First-principles data

r2SCANh run on Hf2TiO6 [P42/mnm] finished: energy of formation = -3.63 eV per atom
r2SCAN+rVV10 run on ZrRaS₃ [Pnma] finished: energy of formation = -2.14 eV per atom
DFT (r2SCAN) run on Cs₄TeO₅ [C2] finished: energy of formation = -1.54 eV per atom
DFT (r2SCAN) run on HfGe₂₄Si₁₁O₇₂ [P222] finished: energy of formation = -2.15 eV per atom
DFT (r2SCAN) run on Zn₃Ni₄Ge [Im-3m] finished: energy of formation = -0.23 eV per atom
DFT (r2SCAN) run on NiMoB [Pnma] finished: energy of formation = -0.40 eV per atom
DFT (r2SCAN) run on PdSe [R3m] finished: energy of formation = -0.32 eV per atom
DFT (r2SCAN) run on TaNaN₂ [P4₁2₁2] finished: energy of formation = -1.11 eV per atom
DFT (r2SCAN) run on Sn₃Ag₂PtNa₃ [P-62m], no spin finished: energy of formation = -0.28 eV per atom
DFT (r2SCAN) run on Hf₃CaN₄ [Cmmm] finished: energy of formation = -1.85 eV per atom
DFT (r2SCAN) run on Pd₇CuO₁₂ [P2/m] finished: energy of formation = -0.51 eV per atom
r2SCAN+rVV10 run on SnGe₉ [P2₁] finished: energy of formation = 0.03 eV per atom